Simulation summary

[SG4] CdCu2GeSeTe3 (No. 8), under biaxial strain of +1.5% in the (001) plane: atomic volume = 26.7 A^3/atom
[HSEsol+SOC] LaBaTe2 (No. 166): atomic volume = 36.6 A^3/atom
[DFT-HSE06] MnCo2Sn3 (Cmmm) (remark: doubtful: it relaxed to a cell whose proportions differ from the given one's by over 8%): atomic volume = 19.6 A^3/atom
[HSE06+D3] ScBrI2 (No. 12), at a pressure of 3 GPa: atomic volume = 31.5 A^3/atom
[OFR2] Ag2Pt3Ba (No. 191): atomic volume = 19.7 A^3/atom
[HSE06+D3(BJ)] Zr4Ta4Se3S (I4mm): atomic volume = 18.4 A^3/atom
[DFT-PBEsol] Sc4Pd3PtBi4 (P-43m): atomic volume = 22.1 A^3/atom
[r2SCAN+rVV10+SOC] Li7TaO6 (R3), +1.2% biaxial strain in the (0001) plane: atomic volume = 9.2 A^3/atom
[HISS] RuPdO4 (Cmmm): atomic volume = 10.2 A^3/atom
[DFT (LDA)] Pb2P2Te5 (No. 164): atomic volume = 27.3 A^3/atom
[AM05] AlCo2Pt (No. 119): atomic volume = 12.2 A^3/atom
[PET-OMat-S (machine-learned potential)] AgCu2Ir2 (No. 12): atomic volume = 14.2 A^3/atom